Simulation summary

| crystal | case | method | remark | ground-state Bader charge of Si [e] | change in Si Bader charge relative to the perfect crystal [e] |
|---|---|---|---|---|---|
| beta-silicon nitride | C_Si-Vac_N pair, charge -1, on the N site with 3 Si at 1.73 to 1.74 Å, atom: Si with 3 N at 1.78 to 1.79 Å and 1 Si at 2.48 Å, 1.5 Å from the defect | r2SCAN | the vacancy's electrons may be shared out unevenly | 2.21 | -0.87 |